Relaxed structures from a DFT study of the reaction N-H* + Ti(OMe)4 → N-Ti(OMe)3* + MeOH (first ligand exchange) on β-Si3N4(0001) with 6.0 NH2 and 6.0 NH per nm²

They can include metastable forms, forms that only their symmetry keeps from distorting, and reference structures, such as a clean host or a free molecule. Many lattices were held, and may come from another functional. Learned potentials proposed many of the starting structures, and made any amorphous part.

A slab (3 C, 53 H, 69 N, 3 O, 45 Si and 1 Ti atoms), relaxed in r2SCAN+rVV10 with the first 60 atoms held:
174
Lattice="13.1581 0 0 -6.5791 11.3953 0 0 0 27.5" pbc="T T F"
H 10.907 0.976 6
H 6.859 1.361 6
H 1.971 1.461 6
H 4.328 4.775 6
H 0.28 5.159 6
H 8.55 5.26 6
H -2.251 8.573 6
H 6.859 8.958 6
H 1.971 9.058 6
H 4.546 1.866 6.36
H -0.657 2.727 6.36
H 9.269 3.005 6.359
H -2.033 5.664 6.36
H 5.922 6.525 6.36
H 2.689 6.803 6.359
H 4.546 9.463 6.36
H -0.657 10.323 6.36
H -3.89 10.602 6.359
N 8.772 0 7.197
Si 10.487 0.212 7.197
Si 7.731 1.379 7.197
Si 1.52 2.207 7.197
N -0.203 2.392 7.197
N 4.609 2.426 7.197
N 8.752 2.779 7.197
N 2.193 3.798 7.197
Si 3.908 4.011 7.197
Si 1.152 5.177 7.197
Si 8.099 6.006 7.197
N -1.97 6.225 7.197
N 6.376 6.191 7.197
N 2.173 6.577 7.197
N -4.386 7.597 7.197
Si -2.672 7.809 7.197
Si 7.731 8.975 7.197
Si 1.52 9.804 7.197
N -0.203 9.989 7.197
N 4.609 10.023 7.197
N -4.406 10.375 7.197
N 4.386 0 8.649
N 10.985 1.02 8.649
N 1.97 1.372 8.649
N 6.783 1.406 8.649
Si 5.059 1.591 8.649
Si -1.152 2.42 8.649
Si 9.251 3.586 8.649
N -2.193 3.799 8.649
N 4.406 4.818 8.649
N 0.203 5.205 8.649
N 8.549 5.171 8.649
Si -1.52 5.389 8.649
Si 5.427 6.218 8.649
Si 2.672 7.384 8.649
N 4.386 7.597 8.649
N -2.173 8.617 8.649
N 1.97 8.969 8.649
N 6.782 9.003 8.649
Si 5.059 9.188 8.649
Si -1.152 10.017 8.649
Si -3.908 11.183 8.649
N 8.773 0 10.132
Si 10.494 0.2 10.101
Si 7.739 1.389 10.102
Si 1.505 2.208 10.101
N -0.219 2.393 10.094
N 4.617 2.413 10.093
N 8.76 2.792 10.095
N 2.193 3.799 10.134
Si 3.914 3.999 10.102
Si 1.159 5.19 10.101
Si 8.085 6.006 10.101
N -1.962 6.211 10.094
N 6.361 6.189 10.094
N 2.181 6.59 10.094
N -4.386 7.596 10.133
Si -2.665 7.798 10.102
Si 7.738 8.987 10.101
Si 1.505 9.804 10.103
N -0.219 9.99 10.094
N 4.618 10.01 10.093
N -4.399 10.389 10.094
N 4.386 0 11.645
N 10.997 0.999 11.556
N 1.947 1.374 11.555
N 6.795 1.42 11.554
Si 5.076 1.587 11.554
Si -1.164 2.408 11.554
Si 9.245 3.598 11.558
N 10.964 3.798 11.65
N 4.413 4.801 11.556
N 0.214 5.217 11.556
N 8.53 5.172 11.556
Si -1.506 5.386 11.555
Si 5.416 6.207 11.555
Si 2.666 7.404 11.555
N 4.386 7.596 11.643
N -2.167 8.6 11.556
N 1.95 8.974 11.555
N 6.794 9.017 11.555
Si 5.074 9.182 11.553
Si -1.161 10.006 11.557
Si -3.91 11.198 11.555
N -0.155 2.442 12.941
N 4.551 2.451 12.931
N 8.755 2.715 12.939
N -2.02 6.249 12.938
N 6.421 6.222 12.938
N 2.176 6.523 12.934
N -0.158 10.015 12.938
N 4.554 10.04 12.934
N -4.4 10.32 12.936
Si 10.474 0.219 13.02
Si 7.715 1.355 13.025
Si 1.543 2.212 13.015
Si 3.899 4.027 13.018
Si 1.148 5.166 13.014
Si 8.116 6.009 13.015
Si -2.681 7.825 13.018
Si 7.725 8.961 13.015
Si 1.535 9.8 13.027
N 2.194 3.802 13.186
N -4.386 7.597 13.182
N 2.193 11.392 13.184
H 4.132 1.814 13.611
H 9.498 2.691 13.636
H -0.463 3.172 13.588
H -2.452 5.616 13.614
H 2.925 6.495 13.626
H 6.086 6.908 13.616
H 4.122 9.406 13.608
H -3.638 10.268 13.614
H -0.486 10.7 13.622
H 11.949 1.418 14.298
N 10.999 1.054 14.433
N 6.7 1.278 14.414
N 2.103 1.371 14.415
N 4.344 4.924 14.428
N 0.143 5.101 14.425
N 8.677 5.169 14.42
N -2.241 8.726 14.424
N 6.718 8.902 14.42
N 2.097 8.97 14.422
H 1.792 0.417 14.543
H 6.013 2.013 14.509
H 8.356 4.216 14.538
H 5.327 5.133 14.545
H -0.537 5.846 14.521
H 6.046 9.652 14.526
H 1.764 8.034 14.602
H -1.264 8.953 14.552
H 7.231 1.151 15.271
H 2.053 1.9 15.275
H 3.936 4.575 15.286
H 0.667 4.977 15.282
H 8.59 5.696 15.279
H -2.666 8.402 15.283
H 7.219 8.731 15.283
H 2.203 9.525 15.263
H 4.384 8.657 16.111
Ti 10.449 0.859 16.236
H 0.099 2.803 16.386
O 8.862 1.708 16.54
H 7.499 3.24 16.559
O 3.625 10.498 16.635
C 4.338 9.336 16.971
C 8.389 2.901 17.105
H 9.143 3.697 17.06
O 11.787 1.592 17.153
C -0.161 2.274 17.311
H 5.363 9.573 17.286
H 0.642 1.569 17.557
H 3.835 8.822 17.799
H -0.245 3.005 18.124
H 8.11 2.743 18.154
